DFT results

[r²SCAN] CoPt2NiAl4 (space group Pm): mean distance from the Al site to its first shell of neighbours = 2.549 Å
[LDA] Al6N2As3Sb (space group P3m1), lattice parameters set to Ga6N2As3Sb values (remark: doubtful: the result may have an error that comes from the set-up or the analysis): mean distance from the Al site to its first shell of neighbours = 2.259 Å
[LDA] Al4NSb3 (space group Amm2) (remark: doubtful: the result may have an error that comes from the set-up or the analysis): mean distance from the Al site to its first shell of neighbours = 2.303 Å